DFT results

HSE06 band edges on the r2SCAN+rVV10 line-up predicts that a polar Pca2_1 HfO2(001) slab between the C faces of two TaC(111) electrodes shorted together (8 cation planes thick, rock-salt TaC strained to fit the film, single domain, polarization counted from cubic fluorite) (remark: this method missed its lab check; an electrode reconstructed; an interface reacted) has a hole barrier (interface that the polarization points toward) of 2.37 eV.